| formula | system | theory | remark | Gibbs energy barrier at 25 °C (largest rise from the reactants or any minimum reached first) [kJ/mol] | log10 of the Eyring rate per bond in s⁻¹ (25 °C, 1 mol/L of etchant) |
|---|---|---|---|---|---|
| the aqueous cleavage of the Si-O bond of SiH2(OH)-OSiH3 (a cluster model of hydrogen silsesquioxane) by OH⁻ | 3 further explicit waters, etchant at 1 mol/L, associative path | r²SCAN-D4/SMD//B3LYP-D4 | this method missed its lab check | 43.9 | 5.1 |